Simulation summary

| Crystal | Space group | Case | Method | Remark | Result |
|---|---|---|---|---|---|
| MoSi$_2$ | I4/mmm | Na$_\text{Mo}$ | optB86b-vdW on r2SCAN geometries | not checked against measurements; may not be converged with the cell's size | solution energy (against bulk Na and bulk Mo) 4.50 eV |
| isolated Al$_2$O$_3$(100) slab of 6 cation layers built from the θ phase (C2/m) | - | indexed on a 11.8 × 2.9 × 5.6 Å cell, at -2% biaxial strain, bare | r2SCAN+rVV10 | the same calculation in HSE06 missed its lab check; the k-mesh can miss a band edge | ionisation energy (from the bulk band edge, mean of both faces) 7.13 eV |
| C_Se in free-standing monolayer InSe | - | - | r2SCAN+rVV10 + spin-orbit coupling | a lower state was found; such values missed their lab check | transition level above valence band (+2/+1) -0.35 eV; transition level below conduction band (+2/+1) 2.40 eV; transition level relative to the vacuum level (+2/+1) -6.59 eV |
| clean rutile TiO$_2$(110) surface | - | surface O atom (bonded to 2 Ti; level with the surface's top heavy atom; one of 6 alike) | r2SCAN+rVV10 | - | bond length O-Ti 1.82 Å |
| Lu2Ni3Si5 | Ibam | r2SCAN structure, axes c < a < b | PBEsol + Boltzmann transport with a constant relaxation time | the same calculation in r2SCAN missed its lab check on Hall coefficients for a constant mean free path | ordinary weak-field Hall coefficient at 295 K (negative if electron-like) (field along a) 10.9 ×10⁻¹⁰ m³/C; ordinary weak-field Hall coefficient at 295 K (negative if electron-like) (field along b) 9.24 ×10⁻¹⁰ m³/C; ordinary weak-field Hall coefficient at 295 K (negative if electron-like) (field along c) 13.2 ×10⁻¹⁰ m³/C; ordinary weak-field Hall coefficient at 295 K (negative if electron-like) (averaged over directions) 11.1 ×10⁻¹⁰ m³/C |
| bond scission in SiCl$_3$I* yielding SiCl$_2$I* + Cl* on Si-terminated HfSi(210) (axes chosen so that b < c < a) | - | - | RPBE//rev-vdW-DF2 | an adsorbate has partly split; it probably has a faster way to split; no saddle was found on the path; the top lies below the separated reactants or products | energy of the proposed path's top above the adsorbed reactant -0.01 eV |
| missing O atom with S added, near the boundary of amorphous Al$_2$O$_3$ on amorphous InGaZnO$_4$ | - | 0.2 Å into the amorphous InGaZnO4 from interface 1 | r2SCAN | one site in one model; the glass itself may hold the carrier; includes a wider rearrangement of the stack; the same calculation in HSE06 missed its lab check | transition level above valence band of amorphous InGaZnO4 (+4/+2) 1.27 eV |
| Si substituting for Co at the Σ9 (221)[1-10] symmetric tilt grain boundary in fluorite CoSi2 | - | 2.36 solute atoms per nm² | LAK + Landauer transport | the same calculation in r2SCAN missed its lab check on pure metals' clean boundaries; may not be converged | specific resistance added to the clean boundary's 0.31 fΩ m²; specific resistance 2.36 fΩ m²; mean electron reflection probability 65.6 %; Landauer conductance per area 0.2777 ×10¹⁵ S/m² |
| graphene-supported Re_6 cluster | - | lowest flat-lying form | r2SCAN+rVV10 | - | shortest Re-Re distance within the cluster 2.23 Å; shortest distance to a surface C atom 2.10 Å; net Bader charge on the cluster 1.66 e; net Hirshfeld spin moment on the cluster 1.6 μB; adhesion energy against the free cluster frozen in this shape (positive if bound) 2.44 eV |
| zinc blende SiGe | F-43m | B$_\text{i}$, an ordered alloy, charge 0, spin 1/2, about Cs symmetry, nucleus: Si with 1 B at 1.95 Å and 3 Ge at 2.38 to 2.45 Å, 3.31 Å from the atom with the most spin | HSE06 | this charge is never the stable one; the isotropic part lacks core polarization | isotropic ²⁹Si hyperfine coupling a -71.2 MHz; axial ²⁹Si hyperfine coupling b (A∥ = a + 2b) -2.08 MHz |
| am-HfO$_2$ with 6.7 F per nm² of surface | - | reaction Hf(CH3)4* → Hf vacancy + Hf(CH3)4(g) at a top Hf atom (originally bonded to 5 F and 1 O), 1.19 nm² cell | rev-vdW-DF2//r2SCAN+rVV10 | not checked against measurements; a state may be metastable; one patch of a glass that a learned potential made; the surface is metastable, as it has a lower form | desorption energy of the etch product 2.18 eV |
| adsorbate-free Cu$_2$O(111) | - | ordered monolayer of the alcohol C8H18O (R-OH → RO* + H*, R = octyl, H* on a surface anion) | optB88-vdW on rev-vdW-DF2 geometries | not checked against measurements; a non-stoichiometric surface may be more stable; a small difference, which magnifies errors; at one density or more, not every molecule is bonded to the surface; at one density or more, protons moved, so the layer isn't quite the equation's product; at one density or more, includes a rearrangement of the surface | reaction energy per added molecule (on going from 3.23 to 4.84 per nm², negative if favourable) -1.8 eV |